Calculated properties

Calculations on an O atom (in C9H24N3O3Zr; bonded to 2 O) of the adsorbed product of the step O-Zr(NEtMe)3* + O3 → O-Zr(NEtMe)2(NMeCHMe-OOOH)* (earlier: Zr(NEtMe)4 binds at O-H and loses NEtMe as HNEtMe) on hydroxylated α-cristobalite SiO₂(101) (single silanols, 4.9 OH/nm²) (coverage 0.61 × 10¹⁴ cm⁻²) with HSE06 ΔSCF on r2SCAN+rVV10 geometries (remark: its lab check passed, but had no case like this; the product may have lower forms; less sure, as electrons probably drifted into a level that the hole pulls down) yield an O 1s BE (vs. E_vac of the adsorbate-free surface, one-point calibration to experiment) of 540.68 eV and a ΔEB(O 1s) relative to the substrate line of 2.73 eV.
With PBEsol ΔSCF on r2SCAN+rVV10 geometries, we obtain for an O atom (bonded to C, and to 2 La of the surface) of intact adsorbed acetic acid on adsorbate-free hexagonal La₂O₃(0001) (coverage 0.83 × 10¹⁴ cm⁻²) (remark: its lab check passed, but had no case like this; at best metastable, as a reacted form is lower; a little less sure, as it converged slowly) an O 1s BE (vs. E_vac of the adsorbate-free surface, one-point calibration to experiment) of 535.03 eV.